| crystal | symmetry | system | theory | remark | deuterium-to-hydrogen diffusivity ratio at 100 °C | deuterium-to-hydrogen diffusivity ratio at 400 °C | deuterium-to-hydrogen diffusivity ratio at 800 °C |
|---|---|---|---|---|---|---|---|
| NiAl | Pm-3m | H migration by the interstitial mechanism, no tunneling | r2SCAN + harmonic transition-state theory | not checked against measurements | 0.89 | 0.78 | 0.74 |